Calculated properties

- a shorted capacitor of tetragonal (P4mm) PbTiO3 (001) between RuO2-ended SrRuO3(001) electrodes, 17 cation planes thick, ending in PbO, cubic perovskite SrRuO3 strained to fit the film, abrupt single-domain model, with Ca in place of all the outermost cations at its top interface, polarized away from the top interface: RPBE on r²SCAN+rVV10 geometries (remark: not checked against measurements; sensitive to spin; a band edge is near the Fermi level in r2SCAN+rVV10, so carriers may spill into the film) out-of-plane electric field in the film (negative if it opposes the polarization) -4.0 MV/cm
- wurtzite AlN(0001) capacitor with short-circuited Pt(111) electrodes, 8 cation planes thick, fcc Pt strained to fit the film, abrupt single-domain model, with 1 N added for each outermost cation at its top interface, polarized toward the top interface: RPBE on r²SCAN+rVV10 geometries (remark: not checked against measurements; an electrode reconstructed) out-of-plane electric field in the film (negative if it opposes the polarization) -6.2 MV/cm
- shorted capacitor of polar (Pca21) Hf0.5Zr0.5O2 (001) on Ti-ended TiN(111) and under Mo(110), 8 cation planes thick, ordered alloy, rock-salt TiN and bcc Mo strained to fit the film, abrupt single-domain model, polarization counted from cubic fluorite, polarized toward the top interface: PBEsol on r²SCAN+rVV10 geometries (remark: not checked against measurements) out-of-plane electric field in the film (negative if it opposes the polarization) 3.1 MV/cm
- shorted capacitor of polar (Pca21) Hf0.5Zr0.5O2 (001) on Ti-ended TiN(111) and under Ta-ended TaN(111), 8 cation planes thick, ordered alloy, rock-salt TiN and rock-salt TaN strained to fit the film, abrupt single-domain model, polarization counted from cubic fluorite, polarized away from the top interface: TASK on r²SCAN+rVV10 geometries (remark: not checked against measurements; an electrode reconstructed; the film became distorted at an interface) out-of-plane electric field in the film (negative if it opposes the polarization) -4.6 MV/cm
- wurtzite Al₀.₆₇Sc₀.₃₃N(0001) capacitor with short-circuited Mo(110) electrodes, 8 cation planes thick, ordered alloy with zigzag chains of the rarer cation, bcc Mo strained to fit the film, single domain, with 1/3 O added for each outermost cation at its top interface, polarized away from the top interface: RPBE on r²SCAN+rVV10 geometries (remark: not checked against measurements; an interface reacted) out-of-plane electric field in the film (negative if it opposes the polarization) 0.0 MV/cm
- a shorted capacitor of polar (Pca21) Hf0.5Zr0.5O2 (001) between Mo(110) electrodes, 8 cation planes thick, ordered alloy, bcc Mo strained to fit the film, abrupt single-domain model, polarization counted from cubic fluorite, with Al in place of the metal of the electrode's first plane at its top interface, polarized toward the top interface: r²SCAN+rVV10 (remark: not checked against measurements) out-of-plane electric field in the film (negative if it opposes the polarization) -5.2 MV/cm
- shorted FeCAP made of (001)-oriented Pca21 Hf₀.₅Zr₀.₅O₂ and (111)-oriented, titanium-terminated TiN electrodes, abrupt-interface monodomain model, ordered alloy 8 cation planes thick, TiN (rock salt) epitaxially strained to the film, P vs. cubic fluorite, added H coverage of 1/2 per outermost cation at the upper interface, P toward the lower interface: PBEsol on r²SCAN+rVV10 geometries (remark: not checked against measurements; the film became distorted at an interface) out-of-plane electric field in the film (negative if it opposes the polarization) -3.0 MV/cm
- MFM capacitor at V = 0 (film: Pca21 HfO₂ (001), both electrodes: Mo (110)), 8 cation planes thick, bcc Mo strained to fit the film, abrupt single-domain model, polarization counted from cubic fluorite, with 1 O removed for each outermost cation at its top interface, polarized away from the top interface: r²SCAN+rVV10 (remark: not checked against measurements) out-of-plane electric field in the film (negative if it opposes the polarization) 4.2 MV/cm
- short-circuited Ir/o-Hf₀.₅Zr₀.₅O₂/Ir heterostructure (polar Pca2_1 phase, all layers (111)-oriented), 6 cation planes thick, ordered alloy, fcc Ir strained to fit the film, abrupt single-domain model, polarization counted from cubic fluorite, with 1/2 O added and 1/2 H added for each outermost cation at its top interface, polarized away from the top interface: LDA on r²SCAN+rVV10 geometries (remark: not checked against measurements) out-of-plane electric field in the film (negative if it opposes the polarization) -1.5 MV/cm
- shorted parallel-plate capacitor made of (0001)-oriented WZ Al₀.₆₇Sc₀.₃₃N and (111)-oriented, titanium-terminated TiN electrodes, 8 cation planes thick, ordered alloy with zigzag chains of the rarer cation, rock-salt TiN strained to fit the film, abrupt single-domain model, with Sc in place of all the outermost cations at its top interface, polarized toward the top interface: RPBE on r²SCAN+rVV10 geometries (remark: not checked against measurements; the electrode is strained by up to 5.6%) out-of-plane electric field in the film (negative if it opposes the polarization) 4.7 MV/cm
- wurtzite Al₀.₆₇Sc₀.₃₃N(0001) capacitor with short-circuited Pt(111) electrodes, 8 cation planes thick, ordered alloy with zigzag chains of the rarer cation, fcc Pt strained to fit the film, abrupt single-domain model, with 1 N removed and 1 O added for each outermost cation at its top interface, polarized toward the top interface: RPBE on r²SCAN+rVV10 geometries (remark: not checked against measurements; a band edge is near the Fermi level in r2SCAN+rVV10, so carriers may spill into the film) out-of-plane electric field in the film (negative if it opposes the polarization) -8.6 MV/cm